Computed values

a-HfO2 (6.7 OH/nm²), reaction O-H* + GaMe3 → O-GaMe2* + CH4 (GaMe3 = trimethylgallium) at a full inhibitor layer of butanethiol (bound by BuSH + OH* → C4H9S* + H2O; 3.3 per nm²), cell footprint 1.19 nm²
functional: HSE06-D3(BJ)//r2SCAN+rVV10
remark: not checked against measurements; one patch of a glass that a learned potential made
ΔE‡ relative to the separated reactants: 0.19 eV
reaction barrier from the adsorbed state: 1.23 eV
ETS(inhibited) − ETS(uninhibited), each at its best site: 0.78 eV
ΔE_rxn (separated reactants → adsorbed products): -1.03 eV
reaction energy to the fully separated products, referenced to the separated reactants: -0.80 eV

a-SiO2 (4.1 OH/nm²), reaction O-[C3H9Si]* + GaCl3 → O-GaCl2* + [C3H9Si]Cl at a full inhibitor layer of (dimethylamino)trimethylsilane (bound by SiMe3(NMe2) + H* → SiC3H9* + C2H7N; 2.8 per nm²), cell footprint 1.45 nm²
functional: HSE06-D3(BJ)//r2SCAN+rVV10
remark: not checked against measurements; one patch of a glass that a learned potential made; the slab has a lower form
ΔE‡ relative to the separated reactants: 0.93 eV
reaction barrier from the adsorbed state: 1.69 eV
ΔE_rxn (separated reactants → adsorbed products): -0.02 eV
reaction energy to the fully separated products, referenced to the separated reactants: 0.04 eV

a-Al2O3 (7.2 OH/nm²), reaction O-H* + ZnEt2 → O-ZnEt* + C2H6 (ZnEt2 = diethylzinc) at a full inhibitor layer of (dimethylamino)trimethylsilane (bound by SiMe3(NMe2) + H* → SiC3H9* + C2H7N; 2.7 per nm²), less one molecule per cell,, cell footprint 1.11 nm²
functional: ωB97M-V//r2SCAN+rVV10
remark: not checked against measurements; one patch of a glass that a learned potential made; the slab has a lower form
ΔE‡ relative to the separated reactants: -0.68 eV
reaction barrier from the adsorbed state: 0.60 eV
ETS(inhibited) − ETS(uninhibited), each at its best site: -0.12 eV
ΔE_rxn (separated reactants → adsorbed products): -2.63 eV
reaction energy to the fully separated products, referenced to the separated reactants: -2.18 eV

clean W(110) surface, reaction Mo(MeCp)(CO)2(NO) → O* + C8H7MoNO2* (Mo(MeCp)(CO)2(NO) = dicarbonyl(methylcyclopentadienyl)(nitrosyl)molybdenum) at a full inhibitor layer of butanethiol (bound by BuSH → C4H9S* + ½ H2; 6.1 per nm²), less one molecule per cell,, cell footprint 1.48 nm²
functional: r2SCAN+rVV10
remark: not checked against measurements; from a constrained structure, not a true saddle; the inhibitors move aside, over an unknown barrier; the reference layer relaxed to a lower form; the top may be a constrained point on the way into the layer
ΔE‡ relative to the separated reactants: 1.03 eV

clean Ru(0001) surface, reaction [C6H4FN]H* + Ru(EtCp)2 → [C6H4FN]Ru(EtCp)* + EtCpH (Ru(EtCp)2 = bis(ethylcyclopentadienyl)ruthenium) at a full inhibitor layer of FC6H4NH2 (bound by FC6H4NH2 → C6H5NF* + ½ H2; 2.5 per nm²), less one molecule per cell,, cell footprint 1.57 nm²
functional: optB88-vdW//r2SCAN+rVV10
remark: not checked against measurements
ΔE‡ relative to the separated reactants: 1.54 eV
reaction barrier from the adsorbed state: 2.72 eV
ΔE_rxn (separated reactants → adsorbed products): 0.89 eV
reaction energy to the fully separated products, referenced to the separated reactants: 0.59 eV

clean TiN(100) surface, reaction TiBr4 → TiBr3* + Br* at a full inhibitor layer of aniline (bound by aniline → C6H6N* + ½ H2; 4.5 per nm²), less one molecule per cell,, cell footprint 1.78 nm²
functional: r2SCAN+rVV10
remark: not checked against measurements; from a constrained structure, not a true saddle; the top may be a constrained point on the way into the layer
ΔE‡ relative to the separated reactants: -0.20 eV
ETS(inhibited) − ETS(uninhibited), each at its best site: 3.17 eV

clean Cu(111) surface, reaction Ru(EtCp)2 → Ru(EtCp)* + EtCp* (Ru(EtCp)2 = bis(ethylcyclopentadienyl)ruthenium) at a full inhibitor layer of butanoic acid (bound by nPrCOOH → C4H7O2* + ½ H2; 6.1 per nm²), cell footprint 1.48 nm²
functional: rev-vdW-DF2//r2SCAN+rVV10
remark: not checked against measurements; a surface atom is drawn up, over an unknown barrier; from a constrained structure, not a true saddle; the inhibitors move aside, over an unknown barrier
ΔE‡ relative to the separated reactants: 3.78 eV
reaction barrier from the adsorbed state: 4.23 eV